DFT results

[SCAN+rVV10] NbTa4Se4 [I4/m] (remark: doubtful: it includes the strain energy of another functional's geometry): E_mix (ref. Nb5Se4 and Ta5Se4, both I4/m) = 25.65 meV per atom
[HSE06+D3] CdI2-type SiS2 [P-3m1]: calculated maximum gap around the Fermi energy = 2.261 eV, calculated E_LUMO − E_HOMO = 2.261 eV
[r²SCAN] Sc2PAs [P4/mmm], point defect As_P (q = 0), 32 atoms per supercell: mean density of states in a window of roughly ±0.4 eV centred on E_F = 0.108 states/eV per atom
[PBEsol] Y2MgCa, (110) surface slab, thickness ≈ 8 Å, indices referred to the ordered cell, Ba substituted for the outermost Ca: mean density of states in a window of roughly ±0.2 eV centred on E_F = 1.736 states/eV per atom
[PBEsol] Ag8Sn [I4/mmm]: cell volume per atom = 17 Å³ per atom
[r2SCAN0] SrMg2WN4 [Pmn21], neutral Mg vacancy, 32-atom cell: calculated maximum gap around the Fermi energy = 2.768 eV, calculated E_LUMO − E_HOMO = 1.463 eV, total magnetization of the cell = 2 Bohr magnetons, largest local spin magnetic moment μ_spin = 0.543 Bohr magnetons
[r²SCAN] Ni2Ag2Cu2Al9 [P3m1], neutral Al vacancy (site 6 of 9), 45-atom cell: mean outward displacement of first-shell atoms from the defect site = -0.068 Å, largest host-atom relaxation distance = 0.241 Å
[HSE06] SnPtRuSc [I-4m2], point defect Ru_Sc (q = 0), 32 atoms per supercell: mean density of states in a window of roughly ±0.4 eV centred on E_F = 0.234 states/eV per atom
[HSE06] HfPt7 [C2/m], neutral Hf vacancy, 32-atom cell, Pt-rich (remark: doubtful: it includes the strain energy of another functional's geometry): ΔE_f = 0.5 eV
[HSE06] In15TaPd16 [Fm-3m]: mean density of states in a window of roughly ±0.4 eV centred on E_F = 0.348 states/eV per atom
[HSE06] ScY3La2Te6 [P-1]: mean density of states in a window of roughly ±0.4 eV centred on E_F = 0.552 states/eV per atom
[MS-B86bl] zincblende MgSe, point defect Ag_Mg, sublattice concentration 1/27: total magnetization of the cell = 0.998 Bohr magnetons, largest local spin magnetic moment μ_spin = 0.182 Bohr magnetons
[PBEsol] Sn2In3AgS8 [R3m], point defect Br_S (next to 1 Ag, 2 In and 1 Sn), sublattice concentration 1/16: substitution energy = -0.5 eV
[r2SCAN+SOC] WTa2B2 (100) [P4/mbm], film thickness 15.2 Å: mean density of states in a window of roughly ±0.2 eV centred on E_F = 0.345 states/eV per atom
[r²SCAN] B2 AlPd [Pm-3m]: bulk modulus = 174 GPa
[r2SCAN+SOC] Pt2LaB2C (100) [I4/mmm], film thickness 5.8 Å (remark: doubtful: it includes the strain energy of another functional's geometry): E_surf = 1.9 J/m2